Methanethiol adsorbed on methyl-functionalized amorphous SiO2 (model of SiOCH) with 2.8 Si-CH3/nm² and 1.4 OH/nm² (simulation cell cross-section 1.45 nm²) was studied in rev-vdW-DF2//r2SCAN+rVV10 (remark: not checked against measurements; one patch of a glass that a learned potential made; the slab may have a lower form), where its E_ads of the molecule (negative = bound) equals -0.55 eV.
A Ga atom (with a share of the trapped electrons; neighbours O at 1.86, 1.90 and 1.94 Å; nearest metal Ga at 2.46 Å; 5.19 Å from the defect) at an O vacancy holding one H (charge -1; as H on metal; the missing O was bonded to 2 In and 2 Zn; nearest metals In at 2.0 Å, Zn at 2.0 Å, In at 2.5 Å, Zn at 2.8 Å and Ga at 3.6 Å) in non-crystalline InGaZnO4 was studied in HSE06 on r2SCAN geometries (remark: such values missed their lab check; a learned potential made the glass; it may ionize in a larger cell; metals trap two of the electrons, and in HSE06 such forms are almost never as stable as charge +1), where its C_Q(⁷¹Ga) equals -19.4 MHz and its EFG tensor asymmetry equals 0.60.